DFT results

ordered In<sub>0.5</sub>Ga<sub>0.5</sub>Y<sub>2</sub>As<sub>3</sub> [#8] by MACE-MPA-0 (machine-learned potential) (remark: without LO-TO splitting) -> highest Γ-point phonon frequency 199 cm-1
InBiTa<sub>2</sub>O<sub>8</sub> [#2], -1.6% biaxial strain in the (001) plane by PBEsol (remark: without LO-TO splitting) -> highest Γ-point phonon frequency 854 cm-1